First-principles data

the gas-phase reaction Ca(dmamp)2 → Ca(dmamp) + dmamp, dmamp: 1-dimethylamino-2-methyl-2-propoxo by PBE0-D3(BJ) → Ca-O internuclear distance to the outgoing ligand in the undissociated reactant 2.124 Å, Ca-N internuclear distance to the outgoing ligand in the undissociated reactant 2.510 Å, total Wiberg-Mayer bond order to the leaving ligand 0.38, q_Bader(LG), reactant (LG = leaving group) -0.80 e, De (frozen fragment geometries) 480 kJ mol⁻¹